non-crystalline HfO2 with an areal fluorine density of 6.7 atoms nm⁻², MoO2Cl2 adsorbed, 1.19 nm² supercell; rev-vdW-DF2//r2SCAN+rVV10 (remark: not checked against measurements; includes a rearrangement of the surface; one patch of a glass that a learned potential made; the slab has a lower form); energy change on adsorption of the intact molecule (negative if bound): -1.14 eV